compound & space group & functional & result \\
\hline
Na2MgTiS4 & I-4 & r²SCAN & calculated smallest direct band-gap energy E_g,dir 2.83 eV \\
RbSbCl6 & C2/c & r²SCAN & enthalpy of formation -1.29 eV/atom \\